DFT results

| formula | space group | functional | calculated Eg [eV] | measured |
|---|---|---|---|---|
| TaBr4F | #87 | GW (G0W0@r2SCAN) | 3.74 | - |
| Na2ZnIn2S5 | #2 | hybrid DFT (HSE06) | 2.41 | - |
| KGe3AsSe5 | P1 | hybrid DFT (HSE06) | 1.75 | - |
| AgTe3 | #229 | HSEsol | 0.00 | AgTe3 (phase not stated): band gap = 0 eV (a metal, no gap) |
| BiRuTcO6 | #146 | DFT (r2SCAN) | 0.16 | - |
| Ba2AuP | #141 | DFT (r2SCAN) | 0.72 | - |
| Ra3SeF4 | #166 | r2SCANh | 3.58 | - |
| PdP2 | Pnma | hybrid DFT (HSE06) | 0.00 | PdP2 (C2/c): band gap = 0.65 eV |
| BaAlSiH | P3m1 | hybrid DFT (HSE06) | 1.19 | - |
| KCuF4 | #140 | DD-r2SCANH with spin-orbit coupling | 7.63 | - |
| CsAlF4 | #189 | DFT (r2SCAN) | 8.07 | - |
| Mg2RuAg | #225 | DFT (r2SCAN) | 0.00 | - |
| Cs2AgAlC6 | #44 | evGW0 | 5.65 | - |
| tetragonal BiOCl | - | hybrid DFT (HSE06) | 3.58 | band gap = 3.2 eV (approximate value) |
| Co3Ti2Br12 | #8 | r2SCAN+U+rVV10 | 1.57 | - |
| wurtzite AlAs | - | DD-RSH-CAM with spin-orbit coupling | 2.43 | AlAs (zincblende, F-43m): band gap = 2.23 eV (0 K) |
| LiCuTe | #166 | rev-vdW-DF2 | 1.13 | - |
| Li2HfAs2 | #164 | hybrid DFT (HSE06) | 0.00 | - |
| Cs3Bi2Mn2O9 | #155 | r2SCAN+U | 0.29 | - |
| BaMg5Sb4 | #59 | hybrid DFT (HSE06) | 1.04 | - |
| Rb2GeBr6 | Fm-3m | hybrid DFT (HSE06) | 1.60 | - |
| RbCd2SnP3 | P42/mmc | DFT (r2SCAN) | 0.00 | - |
| Be7Se4S3 | #173 | HSEsol | 4.08 | - |
| Pd3AuS4 | #84 | hybrid DFT (HSE06) | 0.00 | - |
| Tl2TeCl6 | P21/c | DD-r2SCANH with spin-orbit coupling | 3.83 | - |
| CoS3 | #58 | hybrid DFT (HSE06) | 1.14 | - |
| PbEu3Te4 | #47 | r2SCAN+rVV10 | 0.00 | - |
| LiBa4W2N7 | #13 | hybrid DFT (HSE06) | 3.00 | - |
| Mg3Br4Cl2 | #74 | hybrid DFT (HSE06) | 5.82 | - |
| beta-SnSe | - | hybrid DFT (HSE06) | 0.43 | SnSe (orthorhombic, Pnma): band gap = 0.9 eV |
| Ag2VO2(PO4) | #12 | hybrid DFT (HSE06) | 3.27 | - |
| In2SnBr6 | R3 | hybrid DFT (HSE06) | 2.69 | - |